When the gas-phase dissociative electron attachment e⁻ + AgMe → Ag + CH3⁻ is calculated with r2SCAN-D4//ωB97X-D3(BJ) (remark: not checked against measurements), the 0 K thermochemical threshold energy is 1.86 eV.

When Mo at the Si position (Mo$_{Si}$) in 3C-silicon carbide is calculated with HSE06, the emission bandwidth at 300 K for hole capture by a center of charge 0 is 0.41 eV.

We ran harmonic transition-state theory on rev-vdW-DF2 on the elementary step CH$_{2}$NH$_{2}$* + * → CHNH$_{2}$* + H* on Co(0001) (remark: this method missed its lab check on barriers) and found that its log10 of the rate constant of the forward reaction in s⁻¹ at 200 °C is 8.1, its log10 of the rate constant of the forward reaction in s⁻¹ at 300 °C is 8.9, its log10 of the rate constant of the forward reaction in s⁻¹ at 400 °C is 9.5 and its log10(k$_{rev}$/s⁻¹) at 300 °C, per site at unit coverages is 7.8.

We ran HSE06 on F at the O position (F$_{O}$) in ZnInGaO$_{4}$ (indium gallium zinc oxide) (space group R3m, no. 160) (Wyckoff 3a site, coordinated by 1 Ga and 3 Zn, mean neighbour distance 1.98 Å) and found that its distance between F and its nearest neighbor Zn in the +1 charge state is 2.12 Å and its displacement of F from the lattice site in charge state +1 is 0.14 Å.

When a Ru atom (bonded to 7 C) of intact adsorbed tricarbonyl(2,3-dimethylbutadiene)ruthenium on bare TiN(100) (coverage 0.86 per nm²) is calculated with r2SCAN on r2SCAN+rVV10 geometries, the Ru Bader charge (ground state) is 0.68 e, the Bader charge on Ru in the core-hole state, including the charge of the hole is 0.29 e and the Bader electrons gained by the adsorbate upon core-hole creation (overestimates the charge transfer) is 0.78.

We ran PBE0-D3(BJ)//ωB97X-D3(BJ) on the gas-phase dissociative electron attachment e⁻ + MoCl2(NMe2) → MoCl(NMe2) + Cl⁻ (remark: not checked against measurements) and found that its 0 K thermochemical threshold energy is 0.78 eV.

When an O atom (bonded to 1 In, 1 Ga and 1 Zn; 3.16 Å from the defect) at an O vacancy (charge +2; the missing O was bonded to 2 In and 1 Ga; nearest metals In at 2.2 Å, Ga at 2.5 Å, Zn at 3.2 Å, Zn at 3.3 Å and In at 3.3 Å) in amorphous 5:1:6 indium-gallium-zinc oxide is calculated with r²SCAN (remark: such values missed their lab check; a learned potential made the glass; includes a lasting rearrangement of the glass), the oxygen-17 quadrupolar coupling C_Q is 4.26 MHz and the quadrupole asymmetry parameter η is 0.88.

We ran LAK on r2SCAN geometries on InAs (space group F-43m) doped with 5.6×10²⁰ cm⁻³ Si occupying 3.12% of the In sublattice (non-SOC calculation, ordered array of charge-neutral dopants, undoped r2SCAN+rVV10 cell parameters) (remark: not checked against measurements) and found that its rigid-band E$_{F}$ − E$_{CBM}$ of the pure host at equal electron concentration is 1.183 eV and its rigid-band density of states at the Fermi level of the undoped host at the same electron concentration is 3.2e+21 per eV per cm³.

We ran PBEsol on HSE06 geometries on a vacancy adjacent to a vacancy (Va$_{Si}$–Va$_{Si}$) in Si (silicon) (charge -1, spin 1/2, about Cs symmetry, nucleus: Si with 4 Si at 2.36 to 2.40 Å, 4.32 Å from the atom with the most spin, mean of 2 alike) (remark: the ground state is unsure; may not be the lowest state of this charge; another electronic state than HSE06's; may be spin-contaminated; not the lowest state that a search found; the isotropic part lacks core polarization) and found that its isotropic part of the ²⁹Si hyperfine tensor is -21.5 MHz and its anisotropic HF interaction constant b for ²⁹Si (defined by A∥ = a + 2b) is -3.49 MHz.

We ran transition-state theory on HSE06-D3(BJ)//r2SCAN+rVV10 on the reaction O-H* + SiH3Cl → O-SiH3* + HCl on OH-terminated amorphous SiO$_{2}$ (4.1 OH nm⁻²) (A = 1.45 nm², P = 10 Pa) (remark: r2SCAN+rVV10 missed its lab check on sticking probabilities; one patch of a glass that a learned potential made; the reference surface relaxed to a lower form; the slab has a lower form) and found that its log10(k$_{rev}$/s⁻¹) at 250 °C is 1.8 and its log10 of the reaction probability per impingement at T = 250 °C is -9.3.

When (111) cleavage of MoSi$_{2}$ (molybdenum disilicide) (space group I4/mmm, no. 139) (C11b-type structure, split across a 0.37 Å interlayer gap, exposing silicon on each face) is calculated with r²SCAN (remark: not checked against measurements), the relaxed cleavage energy (sum over both faces, 1×1 cell) is 4.95 J/m2, the ideal work of separation W$_{sep}$ to create two unrelaxed surfaces is 5.31 J/m2, the maximum traction under rigid separation is 38.3 GPa, the opening displacement at peak traction is 0.6 Å and the rigid decohesion energy per bond crossing the cleavage plane is 0.76 eV.

When a parallel bilayer of WSi2N4 in AbBcBbA BcCaCcB stacking (sites lettered from the bottom, anions in capitals, doped by two symmetric gates, carriers at 300 K, atoms held fixed, steps are vacuum above minus below, each extrapolated to the plane midway between the outermost atoms) is calculated with rev-vdW-DF2 with spin-orbit coupling (remark: the same calculation in r2SCAN+rVV10 missed its lab check), the potential step at an electron density of 3×10¹³ cm⁻² is 18.2 mV.

We ran harmonic transition-state theory on optB88-vdW//rev-vdW-DF2 on the Langmuir–Hinshelwood step cyclo[CCH$_{2}$CH(O)CHCHCH](a) + O(a) → cyclo[CCHCH(O)CHCHCH](a) + OH(a) over Mo(110) (remark: the same calculation in rev-vdW-DF2 missed its lab check on barriers) and found that its log10 k$_{fwd}$ (s⁻¹ per site, unit coverages) at 200 °C is -1.6, its log10 k$_{fwd}$ (s⁻¹ per site, unit coverages) at 300 °C is 1.0, its log10 k$_{fwd}$ (s⁻¹ per site, unit coverages) at 400 °C is 2.8 and its log10(k$_{rev}$/s⁻¹) at 300 °C, per site at unit coverages is 8.1.

When the gas-phase reaction Ru(CO)4(PF3) → Ru(CO)3(PF3) + CO is calculated with a collision-limit estimate on CCSD(T)//PBE0-D3(BJ) (remark: not checked against measurements), the upper-bound log10 k(p→∞) at 200 °C, with k in s⁻¹ is 2.8, the upper-bound log10 k(p→∞) at 300 °C, with k in s⁻¹ is 5.4 and the upper-bound log10 k(p→∞) at 400 °C, with k in s⁻¹ is 7.2.

We ran ωB97X-D3(BJ) on gaseous ScCl3(OMe2)⁻ (doublet, anion of: trichloro(dimethyl ether)scandium) and found that its shortest center-to-ligand Sc-Cl distance is 2.421 Å, its largest Sc–Cl separation between centre and ligand is 2.467 Å, its Sc–O distance is 2.343 Å, its smallest ∠(Cl–Sc–Cl) is 112 °, its maximum Cl-Sc-Cl angle is 129 ° and its smallest chlorine–scandium–oxygen angle is 83 °.

When a single Ru adatom on bare TaC(100) is calculated with transition-state theory on r2SCAN+rVV10 (remark: this method missed its lab check on barriers; only a scale, as the barrier is under 3 kT), the site-to-site jump frequency per path along the easiest direction at 400 °C is 2.9e+10 s⁻¹.

When the reaction SiH3(NiPr2) → C6H16NSi* + H* (by C-H scission; SiH3(NiPr2) = (diisopropylamino)silane) at a full inhibitor layer of aniline (bound by aniline → C6H6N* + ½ H2; 5.4 per nm²), less one molecule per cell, on bare copper(111) (A = 1.48 nm², P = 10 Pa) is calculated with transition-state theory on r2SCAN+rVV10 (remark: not checked against measurements; with estimated vibrations), the log10 of the frequency factor for reaction of the adsorbed molecule in s⁻¹ at 250 °C is 12.4 and the log10 of the rate constant from the adsorbed state in s⁻¹ at 250 °C is -10.6.

We ran transition-state theory on optB88-vdW//r2SCAN+rVV10 on the reaction Hf(NEtMe)4 → C12H31HfN4* + H* (by C-H scission; Hf(NEtMe)4 = tetrakis(ethylmethylamido)hafnium) at a full inhibitor layer of bis(dimethylamino)dimethylsilane (bound by SiMe2(NMe2)2 → SiC6H17N2* + ½ H2; 1.9 per nm²) on bare ruthenium(0001) (A = 1.57 nm², P = 10 Pa) (remark: not checked against measurements; assumes that the H is carried off; the inhibitors move aside, over an unknown barrier; with estimated vibrations) and found that its log10(r$_{net}$ / s⁻¹) per site at 150 °C, competing reactions neglected is -9.2, its log10(r$_{net}$ / s⁻¹) per site at 250 °C, competing reactions neglected is -8.8 and its log10(r$_{net}$ / s⁻¹) per site at 350 °C, competing reactions neglected is -8.5.

We ran CCSD(T)//ωB97X-D3(BJ) on the gas-phase dissociative electron attachment e⁻ + MoMeF → MoMe + F⁻ (remark: not checked against measurements) and found that its 0 K thermochemical threshold energy is 1.81 eV.

When V–vacancy pair on the Al sublattice in Al$_{3}$V (vanadium trialuminide) (space group I4/mmm, no. 139) (tetragonal D0_22-ordered, space group I4/mmm (No. 139)) is calculated with RPBE + transition-state theory with r2SCAN vibrations (remark: the same calculation in r2SCAN missed its lab check on diffusion in compounds; uses lower magnetic states in which it wasn't relaxed), the log₁₀(D$_{d}$ / cm² s⁻¹) of the defect itself at 300 °C, perpendicular to the c axis is -11.9.

We ran harmonic transition-state theory on r2SCAN+rVV10//rev-vdW-DF2 on the reaction W(N(CH3)2)* → W* + N(CH3)2* on Si-terminated tetragonal WSi2(112) (remark: the same calculation in rev-vdW-DF2 missed its lab check on barriers; the saddle has no imaginary mode on a rigid slab; the barrier may be too low, as DFT didn't follow the whole path) and found that its log10 of the rate constant of the forward reaction in s⁻¹ at 200 °C is -3.6, its log10 of the rate constant of the forward reaction in s⁻¹ at 300 °C is -1.1, its log10 of the rate constant of the forward reaction in s⁻¹ at 400 °C is 0.8 and its log10(k$_{rev}$/s⁻¹) at 300 °C, per site at unit coverages is 5.4.

When N at the O position adjacent to N at the O position (N$_{O}$–N$_{O}$) in α-aluminum oxide (space group R$\bar{3}$c, no. 167) (charge +2, spin 1, about C1 symmetry, nucleus: Al with 5 O at 1.84 to 1.97 Å and 1 N at 2.05 Å, 2.05 Å from the atom with the most spin) is calculated with HSE06 (remark: the isotropic part lacks core polarization), the smallest-magnitude principal value of the ²⁷Al hyperfine tensor is 17.0 MHz, the aluminum-27 A-tensor principal value ranked second by magnitude is 17.3 MHz and the largest-magnitude principal value of the ²⁷Al hyperfine tensor is 28.5 MHz.

We ran r2SCAN-D4//ωB97X-D3(BJ) on dissociative electron attachment to gas-phase SbCl producing Sb⁻ and Cl (remark: not checked against measurements) and found that its 0 K thermochemical threshold energy is 2.14 eV.

When a free-standing (111) film of 5 cation layers cut from cubic (Fm-3m) ZrO2 (with 4 H2O taken up on each face per 45 Å² cell) is calculated with one-shot HSE06 on r2SCAN+rVV10 orbitals and geometries (remark: not checked against measurements; the film left that phase as it relaxed, and what it became depends on the search; sensitive to the arrangement of H; the k-mesh can miss a band edge), the energy from the valence band maximum to the vacuum level (average of both surfaces) is 6.75 eV, the average electron affinity (EA) of the top and bottom surfaces is 0.93 eV and the calculated electronic band gap (counting any surface states) is 5.82 eV.